DFT results

According to r2SCAN+rVV10, without spin-orbit coupling, over all directions, triclinic KP3I4 (space group P-1) has a me* of 0.66 m₀.
At the r2SCAN+D4 level, monoclinic La2I2Br (space group C2/m) shows a theoretical density of 5.15 g/cm³ and an E_hull (compound itself excluded from the hull) of 80 meV per atom.
According to DFT-r2SCAN, Ga3Al2N5 (space group Cmc21) has an E_form of -1.04 eV atom⁻¹.
At the DFT-r2SCAN level, a (301) slab of tetragonal Fe5Al4 (space group I4/mmm) shows a surface energy σ of 1.70 J m-2.
According to r2SCAN+rVV10, rhombohedral LiBaLaTeO6 (space group R3) has a theoretical density of 6.54 g/cm³, an E_hull (compound itself excluded from the hull) of 0 meV per atom and an energy of cohesion of 5.35 eV atom⁻¹.
According to DFT-r2SCAN, triclinic Ba5Zr2P3 (space group P-1) has an E_form of -0.93 eV atom⁻¹.
At the DFT-r2SCAN level, orthorhombic K3LiGe2Si2 (space group Pnma) shows a volume per atom of 28.9 Å³ per atom.
At the DFT-HSE06 level, ZrNb2O6 (space group P42/mnm) shows an E_form of -2.88 eV atom⁻¹.
According to r2SCAN+rVV10, monoclinic ZnSn2SiO5 (space group P21) has an E_form of -1.99 eV atom⁻¹.
According to r2SCAN+rVV10, tetragonal ZrRuF8 (space group P4/mmm) has a magnetic moment per atom of 0.00 μB per atom.
At the DFT-r2SCAN level, YSc2Fe4Ni2Si6 (space group I4/mmm) shows a compression modulus of 139 GPa.
At the DFT-r2SCAN level, trigonal Be5BO5N (space group P3m1) shows a modulus of elasticity in shear of 192 GPa and an elastic modulus (E) of 458 GPa.
According to DFT-r2SCAN, orthorhombic Ca3B4 (space group Pmc21) (spin polarization neglected) has a theoretical density of 2.05 g/cm³, an energy of cohesion of 4.68 eV atom⁻¹ and a D(EF) of 0.45 per eV per atom.
According to DFT-r2SCAN, cubic Cu3Ge (tricopper germanide) (space group Pm-3m) has an E_form of 0.03 eV atom⁻¹.
At the DFT-r2SCAN level, V3Mn2C2 (space group I4/mmm) shows a theoretical density of 6.22 g/cm³, an E_hull (compound itself excluded from the hull) of 51 meV per atom, an energy of cohesion of 5.51 eV atom⁻¹ and a D(EF) of 0.46 per eV per atom.
At the DFT-r2SCAN level, a (100) slab of monoclinic Ca5Pm7Tl2Sn2N4 (space group P2/m) shows a surface energy σ of 1.04 J m-2.
According to a fit to the RPA's screening (on r2SCAN's bands), orthorhombic Sr2O(O3) (space group Cmcm) has a range-separation parameter μ of 1.36 Å⁻¹.
At the derived from diffusion Monte Carlo on cohesion (with LDA's fixed nodes) and from the RPA on formation and cohesion (on r2SCAN's orbitals) level, orthorhombic AlOI (aluminum oxide iodide) (space group Pca21) shows a RPA underestimate of E_coh of 0.23 eV atom⁻¹.
According to DFT-r2SCAN, monoclinic Hf3O4H4 (space group P21/m) has a compression modulus of 200 GPa.
At the DFT-r2SCAN level, Mg4TiN4 (space group P-1) shows a first-step O2 uptake by mass of 23.9 %.
According to r2SCAN+rVV10, triclinic CsMn2SbBr2 (space group P-1) has a volume per atom of 32.7 Å³ per atom.
At the DFT-r2SCAN level, Ta6Co6Si (space group R-3m) shows an E_form of -0.14 eV atom⁻¹.
According to DFT-r2SCAN, monoclinic ZnAl2B2ON4 (space group P21) has a computed lowest direct bandgap of 1.77 eV.
At the r2SCAN+rVV10 level, a (10-11) slab of trigonal BaIn2BiSb (space group P-3m1) shows a surface energy σ of 0.63 J m-2.